Computed values

[transition-state theory on r2SCAN+rVV10 (no better than guessing on published processes)] bare Mo(110) as against amorphous SiO2 with 4.1 × 10¹⁴ OH/cm², initial uptake of dimethylbis(methylcyclopentadienyl)hafnium with no inhibitor, precursor pressure at the surface 10 Pa (remark: this method missed its lab check on sticking probabilities; first steps on ideal surfaces, not a film's selectivity; one patch of a glass that a learned potential made; the slab has a lower form; this approach missed its lab check on selectivity; uptake on Mo(110) may be too high): log10 of the uptake rate on Mo(110) over that on SiO2 (150 °C) = 0.7, log10 of the uptake rate on Mo(110) over that on SiO2 (250 °C) = 1.7, log10 of the uptake rate on Mo(110) over that on SiO2 (350 °C) = 2.4